formula & space group & system & theory & remark & result \\
\hline
C6NH6Br3 & P21/m & S substituting for Br (site 1 of 3), 1 in 6 & rev-vdW-DF2 & - & substitutional energy 1.3 eV \\
Mo$_4$W$_3$Ta$_4$(110) surface & C2/m & 8.9 Å slab & DFT-PBEsol & - & WF 4.6 eV \\
Ir$_2$MnHf$_3$ & P4/mmm & neutral Ir$_\text{Mn}$ defect, 24-atom host supercell & TM & - & density of states N(E) averaged over approximately E$_F$ ± 0.4 eV 0.597 states/eV per atom \\
A15 RhNb$_3$ & - & Au$_\text{Rh}$ defect, 25% Au substitution & optB88-vdW & - & density of states N(E) averaged over approximately E$_F$ ± 0.4 eV 1.038 states/eV per atom \\
Sc$_3$Y$_4$(101) surface & I4/mmm & 6.8 Å slab & DFT-PBEsol & - & density of states N(E) averaged over approximately E$_F$ ± 0.2 eV 2.101 states/eV per atom \\
BaHOBr & Pnma & Te$_\text{Br}$ defect, 1-in-8 replacement & DFT-HSE06 & - & lattice constant a 7.573 Å; b 4.412 Å; length of lattice vector c 10.97 Å; average nearest-neighbor distance at the 2-coordinate dopant site 3.009 Å; ΔV$_{atom}$/V$_{atom}$ 2.141 % \\
Sn$_2$IrRhCa & P4/nmm & - & DFT (LDA) & - & density of states N(E) averaged over approximately E$_F$ ± 0.2 eV 0.525 states/eV per atom \\
ZnLa$_3$N & - & (11-20)-oriented film, ca. 11 Å thick, in the ordered crystal's own setting & HISS & - & calculated bandgap 0.0 eV \\
Zr2Ni4GaSb & P-3m1 & (10-10) surface, 10.7 Å film & DFT-HSE06 & - & density of states N(E) averaged over approximately E$_F$ ± 0.2 eV 0.451 states/eV per atom \\
Mn$_5$WTi$_4$ & P4/mmm & - & MACE-MPA-0 (machine-learned potential) & without LO-TO splitting & highest-frequency Γ mode without LO–TO splitting 287 1/cm \\
SnZr$_2$ & I4/mmm & neutral V$_\text{Sn}$ defect, 27-atom host supercell & DFT-r2SCAN & doubtful: the average over energy may be far from the value at the Fermi level itself, and can even change the other way & density of states N(E) averaged over approximately E$_F$ ± 0.4 eV 0.686 states/eV per atom \\
BiAg$_3$Se$_4$ & C2/m & Sb$_\text{Se}$ defect (next to 4 Ag and 2 Bi), 1-in-16 replacement & DFT-r2SCAN & - & substitutional energy 0.8 eV \\
Al$_2$Ga$_6$N$_5$As$_3$ & P1 & neutral Ga$_\text{As}$ defect (site 2 of 3), 32-atom host supercell & DFT-r2SCAN & - & density of states N(E) averaged over approximately E$_F$ ± 0.4 eV 0.106 states/eV per atom \\
Cd6HgS6Se & R3m & neutral Cd vacancy (site 4 of 6), 42-atom cell & DFT-PBEsol & doubtful & total spin moment per cell 0.243 Bohr magnetons; largest single-site spin moment (m$_{max}$) 0.047 Bohr magnetons \\
Zn7S4Se3 & Cm & neutral S vacancy (site 1 of 4), 28-atom cell & DFT-HSE06 & - & calculated largest gap near E$_F$ 2.772 eV; calculated HOMO-LUMO gap 2.772 eV \\
L10 FePt & P4/mmm & - & PBEsol+DMFT & - & maximum long-time d-shell magnetic moment in the paramagnetic phase 2.543 Bohr magnetons; largest instantaneous d-shell moment m$_{inst}$ 2.790 Bohr magnetons \\
AgCrTiS4 & I212121 & Sb substituting for Ti, 1 in 4 & PBEsol+DMFT & - & maximum long-time d-shell magnetic moment in the paramagnetic phase 3.079 Bohr magnetons; largest instantaneous d-shell moment m$_{inst}$ 3.304 Bohr magnetons \\
CaLaPt4In2 & P-6m2 & Fe substituting for Pt (next to 3 Ca, 3 In, 1 La and 4 Pt), 1 in 16 & DFT-PBEsol & doubtful & substitutional energy 2.1 eV \\
Fe2In3GaSe8 & C2 & - & PET-OMat-S (machine-learned potential) & - & volume 28 Å³/atom \\
NpH$_3$ & P-3m1 & Sr$_\text{Np}$ defect, 1-in-12 replacement & PET-OMat-S (machine-learned potential) & - & substitutional energy -0.4 eV \\
La$_6$SiP$_2$Se$_3$ & C2/m & - & HSEsol & - & density of states N(E) averaged over approximately E$_F$ ± 0.4 eV 0.279 states/eV per atom \\
Ni$_2$PtCo$_3$ & - & (001)-oriented film, with a thickness of about 10 Å & rev-vdW-DF2 & - & calculated bandgap 0.0 eV \\
Hg$_2$SeS & Cm & - & MACE-MPA-0 (machine-learned potential) & - & ΔE$_f$ -0.2 eV atom⁻¹ \\
IrMoTiZr & F-43m & Hf$_\text{Ti}$ defect, 1-in-8 replacement & DFT-PBEsol & - & substitutional energy 0.1 eV \\